HSE gives a lanthanum lutetium oxide(11-20) slab (space group P6_3/mmc) (7.6 Å film) a conduction band minimum below the vacuum level of 1.33 eV. r²SCAN predicts that carbon at the oxygen position in beta-plumbic oxide (space group P4_2/mnm) (6.25% C) has a cell length a of 5.032 Å, a c lattice constant of 3.421 Å, a mean dopant–neighbour distance over the 3 closest atoms of 2.274 Å and a change in average atomic volume of 2.387 %. HSE predicts that tellurium at the zinc position in zinc orthosilicate-II (1 in 8) has a theoretical occupied-unoccupied gap of 2.614 eV. DFT-LDA gives a neutral hydrogen monovacancy in Cs2NaScH6 (space group Fm-3m) (40-atom cell) a M_tot per cell of 1 μB and a maximum spin magnetic moment on a single atom of 0.336 μB. DD-RSH-CAM gives chromium at the magnesium position (site 1 of 2) in magnesium orthovanadate (space group Cmce) (1 in 6) (remark: doubtful: differences from other cells or methods may come from unequal k-meshes, smearings or other settings) a maximum spin magnetic moment on a single atom of 2.793 μB. r²SCAN predicts that the (100) surface of LiInS2 (space group Pna21) (3.4 Å film) has an ionization potential (IP) of 6.38 eV. GGA-PBEsol predicts that neutral antisite magnesium on the iridium sublattice (14-fold site) in Mg2Ir5B2As (space group P4/mbm) (40-atom cell, from the pure elements) has an energy of formation of 0.86 eV. HSE predicts that GaAl2N2P (space group P3m1) has a bulk modulus K of 145 GPa. r²SCAN gives neutral antisite silver on the platinum sublattice in Pt2AgSn4 (space group R-3m) (28-atom cell, from the pure elements) (remark: doubtful: it includes the strain energy of another functional's geometry) an energy of formation of 1.93 eV. r2SCAN+SOC predicts that a Ba2Sc2Sb2P(100) slab (space group I4/mmm) (9.8 Å film) has a WF of 2.45 eV. GGA-PBEsol predicts that Lu2BiO2 (space group I4/mmm) has a minimum optical phonon frequency ω_min at the Γ point (imaginary modes negative) of 52.72 cm^-1. HISS gives strontium tin oxide (space group Cmcm) a theoretical bandgap of 5.19 eV. Experiment gives SrSnO3 (perovskite, Pnma) an optical gap of 4.06 eV. HSE gives yttrium at the lutetium position in LuAG (lutetium aluminium garnet) (1 in 12) a theoretical largest energy gap near the Fermi level of 6.595 eV and a theoretical occupied-unoccupied gap of 6.595 eV. As measured, undoped Lu3Al5O12 (garnet, Ia-3d) has a band gap of 7.0 eV. AM05 gives an In2MnZr2S6(010) slab (space group C2/m) (10.9 Å film) (remark: not the ground state) a theoretical bandgap of 0.83 eV. BEEF-vdW gives tin at the hafnium position (site 1 of 2) in HfZrTiN3 (space group P-6m2) (1 in 8) a mean density of states in a window of roughly ±0.4 eV centred on EF of 0.333 states/eV per atom. vdW-DF2 predicts that a neutral nickel monovacancy (next to 4 Ni and 6 Si) in PdNi7Ge2Si6 (space group Pm) (32-atom cell, from the pure elements) (remark: doubtful: it includes the strain energy of another functional's geometry) has an energy of formation of 1.36 eV.